DFT results

tellurantimony (Sb2Te3), neutral antimony vacancy defect (Vac_Sb), 35-atom simulation cell
functional: DFT (LDA)
computed largest gap near EF: 0.384 eV
computed electronic gap between occupied and empty levels: 0.000 eV
experimental value: undoped Sb2Te3 (tetradymite, R-3m): band gap = 0.3 eV (298 K)

SiO2, (010)-oriented film, ≈9 Å thick, O → Se substitution at the outermost O sites
functional: DFT-HSE06
ionisation energy: 6.32 eV

Ga4Se3S (P3m1), Zn substituting for Ga (site 3 of 4), 1 in 16
functional: PBE+D3(BJ)
remark: doubtful: the moment doesn't fit the electron count, so bands are partly filled on this k-mesh
net μ_spin per cell: 0.555 μB
largest local spin magnetic moment μ_spin: 0.024 μB

(0001)-oriented hexagonal Na3Bi surface (No. 194), t_film = 19.2 Å
functional: DFT-r2SCAN
ionisation energy: 2.88 eV

OsO2 (P42/mnm), neutral B interstitial, 24-atom cell
functional: DFT-r2SCAN
density of electronic states g(E) within roughly 0.4 eV on either side of the Fermi level: 0.393 states/eV per atom

rutile SnO2 (P42/mnm), (100) surface, 11.9 Å film
functional: DFT-PBEsol
ionisation energy: 8.05 eV
experimental value: SnO2 (P42/mnm): ionisation energy = 8.6 eV

(110)-oriented CoPd2Ni surface (No. 25), t_film = 4.3 Å
functional: WC
magnetic moment: 0.82 μB per atom

TiTaRuCo (P4mm)
functional: PET-OMat-S (machine-learned potential)
wavenumber of the lowest-lying optical phonon at the Brillouin zone centre (negative if imaginary): 125.5 cm-1

CaSi, (001) film, about 8 Å thick, with La for the outermost Ca
functional: DFT-PBEsol
work function Φ: 2.66 eV

Zn2STe (R3m), Se substituting for S, 1 in 7
functional: PBE0@PBE
computed largest gap near EF: 1.830 eV
computed electronic gap between occupied and empty levels: 1.830 eV
experimental value: undoped ZnS0.5Te0.5 (alloy): band gap = 2.36 eV

SnBiSbTe4 (No. 160)
functional: DFT (LDA)
remark: doubtful: the gap is so narrow that the bands may be inverted
me*: 0.10 m₀

rutile TiO2
functional: DFT (LDA)
unit-cell edge length a: 4.555 angstrom
unit cell dimension c: 2.923 angstrom
theoretical density: 4.374 g/cm³
average nearest-neighbour interatomic distance: 1.932 angstrom
shortest interatomic distance: 1.932 angstrom
experimental value: a = 4.59 Å (tP6), density = 4.24 g/cm³ (rutile)

PtSTe (No. 156), neutral platinum vacancy defect (Vac_Pt), 27-atom simulation cell
functional: optB88-vdW
density of electronic states g(E) within roughly 0.4 eV on either side of the Fermi level: 0.348 states/eV per atom

ScGaN2 (R-3m), (10-10) surface, 5.4 Å film
functional: optB88-vdW
E_vac − E_CBM: 2.93 eV

(100)-oriented HfTiSi2 surface (No. 31), t_film = 3.7 Å
functional: DFT-r2SCAN
density of electronic states g(E) within roughly 0.2 eV on either side of the Fermi level: 0.574 states/eV per atom

Ba4GeBr4 (P-43m), S substituting for Br (site 2 of 2), 25% S
functional: HSE06+D3(BJ)
computed largest gap near EF: 0.696 eV
computed electronic gap between occupied and empty levels: 0.696 eV
net μ_spin per cell: 1 μB
largest local spin magnetic moment μ_spin: 0.275 μB